First-principles data

compound, case, method, remark, minimum nonbonded H(ads)···N(surf) distance [Å]
"Ru(EtCp)2 adsorbed on GaN(0001), with NH2 on three in four of the top Ga atoms and NH3 on the rest", "coverage 0.95 per nm², intact", r2SCAN+rVV10, the slab has an unscreened polarization field, 2.48